Calculated properties

compound	space group	case	method	result	experiment
Hf3CN2	#164	neutral V_C, 24-atom host supercell	vdW-DF-cx	density of states within about 0.4 eV of the Fermi level 0.274 states/eV per atom	-
rocksalt lead monoselenide (001)	#225	18.3 Å thick layer	PBE	electron affinity 3.47 eV	PbSe (Fm-3m): electron affinity = 4.2 eV
Cd2TeSe	P-4m2	-	PET-MAD-S 1.6 (machine-learned potential)	shear modulus (Hill average) 13.58 GPa; Young's modulus (Hill average) 36.75 GPa; highest zone-centre vibration of the computed cell 165.2 cm⁻¹; energy of mixing from CdTe and CdSe in the F-43m structure 13.56 meV/atom; Poisson's ratio (Hill average) 0.353; longitudinal speed of sound in a polycrystal 3.271 km/s	-
Mg3H2Cl4	#139	-	revPBE+D3(BJ)	hole mass (harmonic mean over directions) 1.210 m_e	-
ZrTi2C3	#164	B_C (next to 3 Ti and 3 Zr), 1 of 12 replaced	PBE	substitution energy 1.14 eV	-
ZnNi2O4 spinel	-	-	PBEsol+U	net moment 0.29 μB per atom	-
Ge2PBr	-	Se_Br in a sheet, 1 of 8 replaced	PBEsol	substitution energy 1.12 eV	-
FeCoO4	-	ultrathin sheet	LDA	density of states within about 0.4 eV of the Fermi level 0.719 states/eV per atom; spin polarisation near the Fermi level -61.11 %; largest spin moment on one atom 1.734 μB	-
ordered GaP0.8Sb0.2	#8	-	PBE	lattice constant a 6.916 Å; lattice constant b 3.995 Å; lattice constant c 16.52 Å; density 4.368 g/cm³; mean distance to the nearest neighbour 2.407 Å; mean distance from Sb to its 4 nearest neighbours 2.596 Å	-
HfNbO4	#115	-	PBEsol	volume 10.5 Å³ per atom	-
SrZn2Si2 (010)	#44	4.4 Å thick layer	PBE	work function 3.83 eV	-
Sb2SeTe2	R3m	neutral Te interstitial, 35-atom cell	revPBE	calculated gap between filled and empty levels 0.000 eV	-